Calculated properties

nickel germanide Ni₂Ge [P6₃/mmc] by HSE12+SOC -> electronic density of states near the Fermi level (within about 0.2 eV) 0.354 states/eV per atom